DFT results

- dissociation of adsorbed IrH(CO)4 to adsorbed IrH(CO)3 and CO on the Ir(111) surface with NH preadsorbed at a coverage of 5.8 nm⁻², 1.03 nm² of surface per periodic cell: r2SCAN+rVV10//rev-vdW-DF2 (remark: the same calculation in rev-vdW-DF2 missed its lab check on clean surfaces' barriers; the layer rearranges into a higher form than its reference, and a lower one may exist; an adsorbed state may be short-lived; an earlier saddle may be higher) reaction barrier measured from the adsorbed reactant 0.21 eV
- formation of cyclo[C(CH)CHCHCHCH]* and H* from cyclo[C(CH2)CHCHCHCH]* on the Rh(100) facet: r2SCAN+rVV10//rev-vdW-DF2 (remark: the same calculation in rev-vdW-DF2 missed its lab check) reaction barrier measured from the adsorbed reactant 0.83 eV, ETS − E(gas-phase reactant) -3.74 eV